Computed values

At the PBE level, the (100) facet of Ru2GeSi (P21, No. 4) (film thickness 9.6 Å) shows a surface energy σ of 1.8 J/m2.

At the rigid-ion Morse (force field) level, the (11-20) facet of ZnMgO2 (P3m1, No. 156) (film thickness 8.2 Å) shows a surface energy σ of 1.3 J/m2.

At the PET-OMAD-S (machine-learned potential) level, the (11-20) facet of HgCdSe2 (P3m1, No. 156) (film thickness 4.3 Å) shows a surface energy σ of 0.2 J/m2.

According to MEAM (force field), the (110) facet of cubic aluminium nitride (F-43m, No. 216) (film thickness 15.5 Å) has a surface energy σ of 1.8 J/m2.